PBE0-D3(BJ) gives the gas-phase reaction TiCp2Me2 + HF → TiCp2MeF + CH4 (remark: not checked against measurements) a reaction enthalpy ΔH_r at T = 298 K of -190.7 kJ mol⁻¹ and a ΔrS(298 K, 1 bar) of 4 J/(mol K).
ωB97M-V//ωB97X-D3(BJ) gives the gas-phase dissociative ionization e⁻ + SeEtF → SeF⁺ + C2H5 + 2 e⁻ (remark: not checked against measurements) a thermochemical threshold at 0 K of 12.46 eV.
PBE0-D3(BJ)//ωB97X-D3(BJ) predicts that CF3⁻ formation through loss of neutral CO in DEA to gaseous CF3CO (parent molecule: trifluoroacetyl radical) (remark: not checked against measurements) has a thermochemical threshold at 0 K of -1.04 eV.
HSE06 on r2SCAN geometries gives an O atom (bonded to 4 In; to 3 In and 1 Zn without the defect; 2.55 Å from the defect) at interstitial H (charge -1; as H on metal; nearest metals Zn at 1.7 Å, In at 2.1 Å, Ga at 2.2 Å, In at 3.2 Å and In at 3.7 Å) in amorphous In-Ga-Zn oxide (In:Ga:Zn = 4:1:1) (remark: such values missed their lab check; a learned potential made the glass; usually not the lowest form at this charge; includes a lasting rearrangement of the glass) a ¹⁷O quadrupole coupling constant (C_Q) of 3.14 MHz.
r2SCAN+rVV10 gives a surface Si atom (bonded to 4 N, and to N of the adsorbate; 1.7 Å below the adsorbate-free surface's top heavy atom) beside intact adsorbed N2H4 on a-Si3N4 with 4.3 NH2/nm² and 4.3 NH/nm² (θ = 0.86 nm⁻²) (remark: one small patch, and a learned potential made the glass; the surface is metastable, as it has a lower form) a d_min(Si–N) of 1.75 Å, a max. Si-N bond distance of 1.84 Å and a Si–N(ads) bond length of 2.05 Å.
PBEsol ΔSCF on r2SCAN+rVV10 geometries gives a surface O atom (bonded to Ir, and to W of the adsorbate; 0.8 Å above the adsorbate-free surface's top heavy atom) beside intact adsorbed WCl5 on (2×2)-O_fcc/Ir(111) at θ_O = 0.25 (θ = 0.98 nm⁻²) (remark: its lab check passed, but had no case like this; a bond of the surface opens) an O 1s core-level binding energy relative to E_F (calibrated against one experimental peak) of 530.91 eV.
PBEsol on HSE06 geometries gives a N interstitial defect in alpha-quartz silica (No. 154) (charge 0, spin 1/2, about C1 symmetry, nucleus: Si with 4 O at 1.61 Å, 4.23 Å from the atom with the most spin) a spin-up minus spin-down electron count in the atom's Voronoi cell of 0.000 electrons.
harmonic transition-state theory on rev-vdW-DF2 gives the bond scission of adsorbed SiCl3CH3 that gives CH3* and SiCl3* on Si-terminated MoSi2(112) with the tetragonal crystal structure (remark: this method missed its lab check on barriers; a lower path, on which other bonds change too, may exist) a log10 k_f(200 °C) in s⁻¹ of -5.5, a log10 k_f(300 °C) in s⁻¹ of -2.5, a log10 k_f(400 °C) in s⁻¹ of -0.3, a log10 of the reverse rate constant in s⁻¹ at 300 °C, per site at unit coverages of -11.6 and a log10 of the reaction probability per gas-surface collision at 300 °C of -15.1.
HSE06 gives oxygen vacancy with incorporated sulfur near the interface between amorphous Al2O3 and the amorphous InGaZnO4 beneath it (within non-crystalline Al2O3, 1.2 Å from interface no. 1) (remark: one site in one model; this method missed its lab check) an E(+2/0) − E_V, with E_V of amorphous InGaZnO4 of 1.18 eV.
r2SCAN ΔSCF on r2SCAN+rVV10 geometries gives a Cl atom (bonded to Hf of the surface; accepting an H bond from O) of reacted SiCl4 (split into Cl3Si (on Hf and O) and Cl (on Hf)) on hydroxylated m-HfO2(-111) with terminal and bridging OH coverages of 2.3 and 2.3 nm⁻² (θ = 0.76 nm⁻²) (remark: not checked against measurements; other products may be lower) a chemical shift ΔE_b of the chlorine 2p3/2 binding energy relative to chlorine bonded to silicon in SiCl4 vapour of -3.98 eV, a Cl 2p3/2 binding-energy shift excluding final-state relaxation, relative to Cl bound to Si in gaseous SiCl4 of -2.49 eV and a final-state relaxation contribution to the Cl 2p3/2 chemical shift from chlorine bonded to silicon in the free SiCl4 molecule of -1.49 eV.
harmonic transition-state theory on RPBE//rev-vdW-DF2 gives MoO2(NH)Cl* → MoO2(HCl)N* on the Mo/N-terminated β-Mo2N(001) surface (remark: the program warned about an electronic state) a log10 k_f(200 °C) in s⁻¹ of -6.3, a log10 k_f(300 °C) in s⁻¹ of -2.7 and a log10 k_f(400 °C) in s⁻¹ of -0.2.
r2SCAN on r2SCAN+rVV10 geometries gives intact adsorbed iPrOH on bare cubic TaN(100), distorted (coverage 0.65 per nm²) (remark: the thin slab distorts; the surface is metastable, as it has a lower form) a surface work function in the presence of the adsorbate of 2.74 eV.
rev-vdW-DF2 gives solid Zn(C9H16NO)2 (C9H16NO has SMILES CCCCN=C(C)C=C(C)[O-]) (molecular crystal, sp. gr. P-1, Z(primitive) = 2) (remark: this method missed its lab check on differences between like compounds; this functional's sublimation energies depend on the pseudopotentials) a static-lattice sublimation energy of 149.2 kJ mol⁻¹, a molar sublimation enthalpy Δ_subH_m(298 K) of 145.1 kJ mol⁻¹, an E_coh (relative to isolated molecules at the in-crystal geometry) of 161.5 kJ mol⁻¹ and a monomer relaxation energy E(optimized) − E(crystal geometry) of -12.3 kJ mol⁻¹.
HISS gives V_O defect in the interface region of a-HfO2 on a-InGa3Zn2O8 (2.0 Å into the amorphous HfO2 from interface 1, total charge +1, reaction: H in the O vacancy → the vacancy + H on a nearby anion) (remark: one path at one site in one model; may include a change elsewhere in the stack; not checked against measurements) an E_a (forward) of 1.72 eV.
HSE06 predicts that V_OH defect (one H inside an O vacancy) in a-In-Ga-Zn-O with In:Ga:Zn = 5:1:6 (remark: a learned potential made the glass; not checked against measurements; leaves out levels buried in the valence band; some of its traps are shallow in r2SCAN, and may ionise in a larger cell) has a standard deviation among sites of the filled Kohn-Sham defect level, charge state -1 of 0.28 eV.
rev-vdW-DF2 predicts that the splitting of surface-bound Al(N(CH3)2)2Cl into the adsorbates Al(N(CH3)2)2 and Cl on θ-CuAl2(001) terminated by aluminum has a length of the breaking Al-Cl bond in the transition state of 3.02 Å, a ν_imag of the transition state (magnitude, slab frozen) of 62 cm⁻¹, a net Bader charge on the adsorbate in the activated complex of -1.33 e and a ZPE correction to the forward barrier of -0.06 eV.
r2SCAN+rVV10 gives the reaction Si4H10(g) → Si2H5* + Si2H5* (dissociative adsorption) at two bonded surface atoms (bare Ge and bare Ge) on hydrogen-passivated germanium (110) surface outside the reaction site (A = 1.36 nm² per surface cell) (remark: this method missed its lab check on barriers) a transition-state energy relative to the adsorbed state of 0.78 eV, a transition state energy with respect to the isolated reactants of 0.17 eV, an energy barrier of the reverse step of 2.23 eV and an overall activation energy, largest rise from any state to a later one of 0.78 eV.
ωB97M(2)//ωB97M-V predicts that the gas-phase reaction IrCp(cod) + NH3 → Ir(NH2)(cod) + CpH (cod: 1,5-cyclooctadiene) (remark: not checked against measurements; the saddle lies below the separated products; the barrier from the reactants' complex may be much higher) has an enthalpy of activation, ΔH‡, at T = 298 K for a single step, with separated reactants as the zero of enthalpy of 149.2 kJ mol⁻¹.
HSE06//r2SCAN+rVV10 predicts that the reaction H(g) → H(surface) on initially bare Si(100), with buckled dimers (p(2×2)), after adsorbing 13.5 H per nm² (1.18 nm² cell) (remark: r2SCAN+rVV10 missed its lab check on metals; a rebuilt layer, which a real surface needn't reach) has an integral reaction energy at this coverage, averaged from zero coverage of -2.82 eV.
r2SCAN+rVV10//rev-vdW-DF2 predicts that the reaction SiO* → O* + Si* on Si-terminated MnP-type RhSi(011) (axes b < a < c) (remark: the same calculation in rev-vdW-DF2 missed its lab check) has an E_TS − E_IS, with the adsorbed reactant as initial state of 1.42 eV and an apparent activation barrier, referenced to the gas-phase reactant of -1.95 eV.
ωB97M-V//ωB97X-D3(BJ) predicts that the gas-phase dissociation SiH2ClBr → SiHClBr + H (remark: not checked against measurements) has a D_0 of 3.86 eV.
r2SCAN+rVV10 predicts that a surface Al atom (bonded to 6 Ru and 3 Al, and to O of the adsorbate; 0.1 Å above the adsorbate-free surface's top heavy atom) beside intact adsorbed SO2 on clean RuAl(110) (θ = 1.00 nm⁻²) has a d_min(Al–Ru) of 2.53 Å, a max. Al-Ru bond distance of 2.75 Å, a smallest bonded Al–Al distance of 2.93 Å, a max. Al-Al bond distance of 2.98 Å and an Al–O(ads) bond length of 1.87 Å.
transition-state theory on r2SCAN+rVV10 predicts that the reaction [C6H6N]* + Hf(NMe2)4 → NMe2* + [C6H6N]Hf(NMe2)3 (Hf(NMe2)4 = tetrakis(dimethylamido)hafnium) at a full inhibitor layer of aniline (bound by aniline → C6H6N* + H*; 4.5 per nm²) on bare C54-TiSi2(001) (1.57 nm² cell, gas at 10 Pa) (remark: not checked against measurements; a surface atom is drawn up, over an unknown barrier; an inhibitor lifts off the surface, over an unknown barrier; from a constrained structure, not a true saddle; the final products' energy is unknown; the slab has a lower form; with estimated vibrations) has a log10 of the net turnover frequency in s⁻¹ at 150 °C, neglecting competing reactions of -49.3, a log10 of the net turnover frequency in s⁻¹ at 250 °C, neglecting competing reactions of -41.3 and a log10 of the net turnover frequency in s⁻¹ at 350 °C, neglecting competing reactions of -35.8.
r2SCAN on r2SCAN+rVV10 geometries predicts that a freestanding (010)-oriented ZrO2 thin film 6 cation layers thick, cut from the ferroelectric orthorhombic Pca2_1 phase (polar axis along c, 2 NH3 adsorbed on each surface per 27 Å² cell) (remark: not checked against measurements) has a surface energy per unit area (mean of both faces, relative to the crystal and free NH3 at 0 K) of 0.73 J/m2, an energy with respect to the bulk monoclinic (P21/c) phase and isolated NH3 at 0 K of 252.9 meV per cation, an energy of the parent bulk crystal relative to the bulk monoclinic (P21/c) phase of 50.0 meV per cation and an energy of adsorption on the initially bare film, per NH3 (negative when energetically favoured) of -0.950 eV.